{"compound": "Cs₂MgSnSe₂S₂", "space_group": "No. 18", "method": "DFT-PBEsol", "modulus of elasticity in shear [GPa]": 12, "Young's modulus of elasticity [GPa]": 31}